rhombohedral MgCdZn₃O₅ (space group No. 160) by DFT-PBEsol -> bulk elastic modulus 128 GPa
BeZn4SSe4 (space group R3m) by MACE-MPA-0 (machine-learned potential) -> bulk elastic modulus 64 GPa
orthorhombic La₃P₂S (space group No. 71) by DFT-PBEsol -> bulk elastic modulus 82 GPa
Y3LuAg2O4 (space group Amm2) by MACE-MPA-0 (machine-learned potential) -> bulk elastic modulus 71 GPa
NaLiHg2I6 (space group Cm) by PET-OMat-S (machine-learned potential) -> bulk elastic modulus 9 GPa
monoclinic Be₂Si₂AsP₃ (space group No. 5) by PET-OMat-S (machine-learned potential) -> bulk elastic modulus 88 GPa
orthorhombic Ga₂In₂As₃Sb (space group No. 42) by MACE-MPA-0 (machine-learned potential) -> bulk elastic modulus 51 GPa
WTaTiC3 (space group P-6) by HISS -> bulk elastic modulus 321 GPa